Simulation summary

When the (100) surface of TiGe2O6 (space group C2/c) is calculated with r²SCAN, the surface energy is 0.7 J m⁻².